Simulation summary

Formula & System & Theory & Electron conductivity effective mass at n = 10¹⁸ cm⁻³ and 300 K [m0] & Nv*K* (n-type, n = 10¹⁸ cm⁻³, T = 300 K) & Doping-optimized n-type power factor at 300 K for a 10 fs scattering time [μW/(cm K²)] & Maximum n-type power factor along the best axis at 300 K (τ = 10 fs) [μW/(cm K²)] & Conductivity effective mass mc* at a hole concentration of 10¹⁸ cm⁻³ and 300 K [m0] & p-type Fermi surface complexity factor Nv*K* (10¹⁸ cm⁻³, 300 K) \\
\hline
cubic antiperovskite Ca3GeO & temperature: 300, doping: 18 & r2SCAN & 0.12 & 3.4 & 4.6 & 4.6 & 0.11 & 5.0 \\